{"compound": "the aqueous cleavage of the Si-N bond of Si(NH2)(OH)2-N(SiH3)2 (a cluster model of silicon nitride) by HF with H3PO4", "system": "3 further explicit waters, etchant at 1 mol/L, its parts already together, associative path", "method": "ωB97M-V/SMD//B3LYP-D4", "remark": "this method missed its lab check; the change with temperature is unreliable; probably overstates the barrier, as another protonated group would leave first; ωB97M-V's Si-N barriers are far below those from measured etch rates", "ΔG‡(80 °C, largest rise from reactants or any earlier minimum) [kJ mol⁻¹]": 29.5, "common logarithm of the transition-state theory (TST) rate per bond per second with 1 molar pre-associated etchant at 80 °C": 8.5, "ΔG‡(160 °C, largest rise from reactants or any earlier minimum) [kJ mol⁻¹]": 32.2, "common logarithm of the transition-state theory (TST) rate per bond per second with 1 molar pre-associated etchant at 160 °C": 9.1}
{"compound": "wet-etch reaction in which aqueous NH2O⁻ breaks the Si-Si bond of silicon modeled as a SiHF2-SiH3 cluster", "system": "3 further explicit waters, etchant at 1 mol/L, associative path", "method": "ωB97M-V/SMD//B3LYP-D4", "remark": "this method missed its lab check; the change with temperature is unreliable", "ΔG‡(80 °C, largest rise from reactants or any earlier minimum) [kJ mol⁻¹]": 50.3, "log10 k (Eyring, per bond, k in s⁻¹, 80 °C, 1 M etchant)": 5.4}
{"compound": "aqueous Si–O cleavage of Si(OH)F2-OH by the H3PO4/H3O⁺ pair", "system": "3 further explicit waters, etchant at 1 mol/L, its parts already together, associative path", "method": "ωB97M-V/SMD//B3LYP-D4", "remark": "this method missed its lab check; the change with temperature is unreliable", "ΔG‡(80 °C, largest rise from reactants or any earlier minimum) [kJ mol⁻¹]": 57.7, "common logarithm of the transition-state theory (TST) rate per bond per second with 1 molar pre-associated etchant at 80 °C": 4.3, "ΔG‡(160 °C, largest rise from reactants or any earlier minimum) [kJ mol⁻¹]": 75.6, "common logarithm of the transition-state theory (TST) rate per bond per second with 1 molar pre-associated etchant at 160 °C": 3.8}
{"compound": "aqueous cleavage of the Si-N bond of Si(OSi(OH)3)(OH)2-NHSiH3 (a cluster model of nitride with silica on it) by water (helped by NH3)", "system": "3 further explicit waters, etchant at 1 mol/L, associative path", "method": "ωB97M-V/SMD//B3LYP-D4", "remark": "this method missed its lab check; the change with temperature is unreliable; ωB97M-V's Si-N barriers are far below those from measured etch rates", "ΔG‡(80 °C, largest rise from reactants or any earlier minimum) [kJ mol⁻¹]": 73.6, "log10 k (Eyring, per bond, k in s⁻¹, 80 °C, 1 M etchant)": 2.0}
{"compound": "Ge–Si bond cleavage in Ge(SiH3)2(OH)-SiH3 (SiGe cluster model) by HF2⁻ and NH4⁺ in aqueous solution", "system": "3 further explicit waters, etchant at 1 mol/L, its parts already together, direct path with no adduct", "method": "ωB97M-V/SMD//B3LYP-D4", "remark": "this method missed its lab check; the change with temperature is unreliable; ωB97M-V's barriers for Ge and SiGe are far above those from measured etch rates", "ΔG‡(80 °C, largest rise from reactants or any earlier minimum) [kJ mol⁻¹]": 165.1, "common logarithm of the transition-state theory (TST) rate per bond per second with 1 molar pre-associated etchant at 80 °C": -11.6}
{"compound": "cleavage by aqueous H3PO4 of the Ta–N bond in a TaO(OH)2-NHTaO(OH)2 cluster modeling the oxidized surface of tantalum nitride", "system": "3 further explicit waters, etchant at 1 mol/L, a path on which the metal first binds the new group", "method": "ωB97M-V/SMD//B3LYP-D4", "remark": "this method missed its lab check; the change with temperature is unreliable; another path, with a much lower barrier, may be taken instead; rough, as its top isn't a saddle; the metal has fewer neighbors than in many solids, so may react far more easily than its film; the metal may hold too few waters; ωB97M-V's barriers on metals are below measured ones; forms with a further bridge, which can be much lower, were left out", "ΔG‡(80 °C, largest rise from reactants or any earlier minimum) [kJ mol⁻¹]": 42.3, "log10 k (Eyring, per bond, k in s⁻¹, 80 °C, 1 M etchant)": 6.6, "ΔG‡(160 °C, largest rise from reactants or any earlier minimum) [kJ mol⁻¹]": 41.5, "log10 k (Eyring, per bond, k in s⁻¹, 160 °C, 1 M etchant)": 8.0}
{"compound": "oxidation of the Si-Si bond in the Si(OH)3-Si(GeH3)3 cluster (a model for SiGe) by the HO2⁻ anion in aqueous medium", "system": "3 further explicit waters, etchant at 1 mol/L, multistep oxidation", "method": "ωB97M-V/SMD//B3LYP-D4", "remark": "this method missed its lab check; the change with temperature is unreliable", "ΔG‡(80 °C, largest rise from reactants or any earlier minimum) [kJ mol⁻¹]": 42.2, "log10 k (Eyring, per bond, k in s⁻¹, 80 °C, 1 M etchant)": 6.6}
{"compound": "Si–N bond cleavage by H3PO4 together with H3O⁺ in the silicon nitride cluster model Si(NHSiH3)(NH2)2-NHSiH3 in aqueous solution", "system": "3 further explicit waters, etchant at 1 mol/L, its parts already together, associative path", "method": "ωB97M-V/SMD//B3LYP-D4", "remark": "this method missed its lab check; the change with temperature is unreliable; probably overstates the barrier, as another protonated group would leave first; ωB97M-V's Si-N barriers are far below those from measured etch rates", "ΔG‡(80 °C, largest rise from reactants or any earlier minimum) [kJ mol⁻¹]": 39.5, "common logarithm of the transition-state theory (TST) rate per bond per second with 1 molar pre-associated etchant at 80 °C": 7.0, "ΔG‡(160 °C, largest rise from reactants or any earlier minimum) [kJ mol⁻¹]": 42.1, "common logarithm of the transition-state theory (TST) rate per bond per second with 1 molar pre-associated etchant at 160 °C": 7.9}
{"compound": "the aqueous cleavage of the Ge-Ge bond of Ge(OH)3-GeH3 (a cluster model of germanium) by OH⁻ with N(CH3)4⁺", "system": "3 further explicit waters, etchant at 1 mol/L, its parts already together, associative path", "method": "ωB97M-V/SMD//B3LYP-D4", "remark": "this method missed its lab check; the change with temperature is unreliable; ωB97M-V's barriers for Ge and SiGe are far above those from measured etch rates", "ΔG‡(80 °C, largest rise from reactants or any earlier minimum) [kJ mol⁻¹]": 80.6, "common logarithm of the transition-state theory (TST) rate per bond per second with 1 molar pre-associated etchant at 80 °C": 0.9}
{"compound": "wet-etch step in which aqueous F⁻ breaks the Si-Ge bond of the SiGe cluster model SiH2(GeH3)-GeH3", "system": "4 further explicit waters, etchant at 1 mol/L, associative path", "method": "ωB97M-V/SMD//B3LYP-D4", "remark": "this method missed its lab check; the change with temperature is unreliable; ωB97M-V's barriers for Ge and SiGe are far above those from measured etch rates", "ΔG‡(80 °C, largest rise from reactants or any earlier minimum) [kJ mol⁻¹]": 88.0, "log10 k (Eyring, per bond, k in s⁻¹, 80 °C, 1 M etchant)": -0.1}
{"compound": "rupture of the Si–O linkage of Si(C2H5)(CH3)2–OSiH3 by aqueous HF accompanied by H3O⁺, as a cluster model of a silylated oxide or low-k film", "system": "3 further explicit waters, etchant at 1 mol/L, its parts already together, direct path with no adduct", "method": "ωB97M-V/SMD//B3LYP-D4", "remark": "this method missed its lab check; the change with temperature is unreliable", "ΔG‡(80 °C, largest rise from reactants or any earlier minimum) [kJ mol⁻¹]": 89.5, "common logarithm of the transition-state theory (TST) rate per bond per second with 1 molar pre-associated etchant at 80 °C": -0.4}
{"compound": "Si–Si bond cleavage in the silicon cluster model SiHF2-SiH3 by OH⁻ in the presence of N(CH3)4⁺ in aqueous solution", "system": "3 further explicit waters, etchant at 1 mol/L, its parts already together, associative path", "method": "ωB97M-V/SMD//B3LYP-D4", "remark": "this method missed its lab check; the change with temperature is unreliable", "ΔG‡(80 °C, largest rise from reactants or any earlier minimum) [kJ mol⁻¹]": 50.5, "common logarithm of the transition-state theory (TST) rate per bond per second with 1 molar pre-associated etchant at 80 °C": 5.4}
{"compound": "aqueous-phase scission of the tantalum–oxygen bond in TaO(OH)2-OTaO(OH)2 (a molecular model for Ta2O5) by NH3", "system": "3 further explicit waters, etchant at 1 mol/L, a path on which the metal first binds the new group", "method": "ωB97M-V/SMD//B3LYP-D4", "remark": "this method missed its lab check; the change with temperature is unreliable; the metal has fewer neighbors than in many solids, so may react far more easily than its film; the metal may hold too few waters; ωB97M-V's barriers on metals are below measured ones; forms with a further bridge, which can be much lower, were left out", "overall free-energy barrier ΔG‡ (80 °C, largest climb from the reactants or any earlier minimum, even an off-pathway one) [kJ mol⁻¹]": 69.4}
{"compound": "aqueous-phase hydrolysis of the Si-N linkage by water in the Si(NH2)3-N(CH3)SiH3 cluster representing SiCN", "system": "3 further explicit waters, in pure water, associative path", "method": "ωB97M-V/SMD//B3LYP-D4", "remark": "this method missed its lab check; the change with temperature is unreliable; ωB97M-V's Si-N barriers are far below those from measured etch rates", "ΔG‡(80 °C, largest rise from reactants or any earlier minimum) [kJ mol⁻¹]": 93.3, "ΔG‡(160 °C, largest rise from reactants or any earlier minimum) [kJ mol⁻¹]": 107.8}
{"compound": "aqueous cleavage of the Si-Ge bond of SiH2-Ge on an edge of a ten-atom cage cut from silicon and capped with H, as on a (100) face, with Si elsewhere (a cluster model of SiGe) by water", "system": "3 further explicit waters, in pure water, direct path with no adduct", "method": "ωB97M-V/SMD//B3LYP-D4", "remark": "this method missed its lab check; the change with temperature is unreliable; ωB97M-V's barriers for Ge and SiGe are far above those from measured etch rates", "ΔG‡(80 °C, largest rise from reactants or any earlier minimum) [kJ mol⁻¹]": 106.6, "log10 of the Eyring rate constant per bond (s⁻¹) in pure water at 80 °C": -2.9, "ΔG‡(160 °C, largest rise from reactants or any earlier minimum) [kJ mol⁻¹]": 120.0, "log10 of the Eyring rate constant per bond (s⁻¹) in pure water at 160 °C": -1.5}
{"compound": "Si-C bond breaking by HF in the water-solvated Si(OH)3-CH3 cluster model of a low-permittivity organosilicate", "system": "4 further explicit waters, etchant at 1 mol/L, associative path", "method": "ωB97M-V/SMD//B3LYP-D4", "remark": "this method missed its lab check; the change with temperature is unreliable", "ΔG‡(80 °C, largest rise from reactants or any earlier minimum) [kJ mol⁻¹]": 178.5, "log10 k (Eyring, per bond, k in s⁻¹, 80 °C, 1 M etchant)": -13.5}